DFT results

Compound & System & Theory & Remark & ΔE_seg of the lowest-energy segregation site vs. the most stable bulk Cu site (negative = favourable) [eV] \\
\hline
Co solute at the fcc Cu Σ5 (001) twist boundary & segregant areal density 1.56 nm^-2 & RPBE & the same calculation in r2SCAN missed its lab check; the functionals disagree on the sign & 0.07 \\